compound & symmetry & functional & remark & E$_{form}$ [eV atom⁻¹] & experiment \\
\hline
Mo3Mn3Pt2 & P-6m2 & MACE-MPA-0 (machine-learned potential) & - & -0.10 & - \\
Sn$_2$ZnO$_3$ & P4/nmm & rev-vdW-DF2 & - & -1.35 & - \\
B1 calcium telluride & - & RPBE & - & -1.63 & formation enthalpy -263.6 kJ/mol (B1, 298.15 K) \\
Mg$_3$Cu$_3$As$_4$ & P$\bar{4}$3m & GGA-PBE & - & -0.16 & - \\
NaTl-type LiIn & - & r²SCAN & - & -0.37 & - \\
Ge$_2$SbInTe$_5$ & P3m1 & SCAN & doubtful: it includes the strain energy of another functional's geometry & -0.12 & - \\
Cr3GaP & Pm-3m & GGA-PBE & doubtful & 0.37 & - \\
Mg$_4$PbSi & R3m & MACE-MPA-0 (machine-learned potential) & - & 0.05 & - \\
PdNiSi & P63/mmc & PET-OMat-S (machine-learned potential) & - & -0.50 & - \\
GaInAlN3 & Imm2 & PET-OMat-S (machine-learned potential) & - & -0.23 & - \\
Ga$_2$AlAs$_3$ & P6$_3$mc & PET-OMat-S (machine-learned potential) & - & -0.38 & - \\
HfTa$_2$Mo$_3$C$_6$ & Pm & GGA-PBEsol & - & -0.37 & - \\
Ti$_3$Cr$_2$Al$_2$C$_3$ & R$\bar{3}$m & GGA-PBE & - & -0.51 & - \\
NiSnV$_2$O$_8$ & C2/m & rSCAN & doubtful: it includes the strain energy of another functional's geometry & -2.16 & - \\
WP & P-6m2 & GGA-PBEsol & - & -0.48 & - \\
In$_2$Al$_3$P$_2$As$_3$ & R3m & r²SCAN & - & -0.53 & - \\
BiTaO4 & Pmn21 & WC & doubtful: it includes the strain energy of another functional's geometry & -2.09 & - \\
MoTiB$_2$ & I4$_1$md & SevenNet-0 (machine-learned potential) & - & -0.89 & - \\
Mg$_4$Bi$_2$O$_9$ & P$\bar{3}$c1 & GGA-PBEsol & doubtful: it includes the strain energy of another functional's geometry & -1.95 & - \\
HfZrC2 & Imma & LAK & doubtful: it includes the strain energy of another functional's geometry & -1.00 & - \\
HfGeO4 & Cmmm & GGA-PBE & - & -2.45 & - \\
CdMgSSe & Pmm2 & PET-MAD-S 1.6 (machine-learned potential) & - & -1.18 & - \\
Ni$_5$Pd & P$\bar{3}$m1 & GGA-PBE & doubtful: it includes the strain energy of another functional's geometry & 0.09 & - \\
MnNiCl$_2$Br$_2$ & C2/m & DFT-LDA & - & -0.97 & - \\
CdSnSe$_2$ & P4mm & MACE-MPA-0 (machine-learned potential) & doubtful: it includes the strain energy of another functional's geometry & -0.26 & - \\
Sn$_2$C$_3$ & R3m & SCAN & doubtful: it includes the strain energy of another functional's geometry & 1.28 & - \\
K$_6$NbSbSe$_8$ & R3 & GGA-PBEsol & - & -0.95 & - \\
VMnAg5 & Cm & GGA-PBE & not the ground state; doubtful: it includes the strain energy of another functional's geometry & 0.26 & - \\
TiVMnFe & P4mm & PET-OMat-S (machine-learned potential) & - & -0.33 & - \\
Sr2HfGeO6 & Fm-3m & GGA-PBE & - & -2.80 & - \\
Ta$_3$V$_3$GaGe & R3 & PET-OMAD-S (machine-learned potential) & - & -0.21 & - \\
Tm$_4$Pr$_2$Co$_2$Sn & Immm & GGA-PBE & - & -0.29 & - \\